Simulation summary

formula	system	method	remark	bond length F-S [Å]	bond length F-Al (to the surface) [Å]	height above the adsorbate-free surface's top heavy atom [Å]
bare α-Al2O3(0001)	F atom (bonded to S, and to Al of the surface) of intact adsorbed SF4, coverage 0.73 per nm²	r²SCAN+rVV10	partly dissociated, with a bond stretched by over 18%; at best metastable, as a reacted form is lower	1.80	1.89	2.0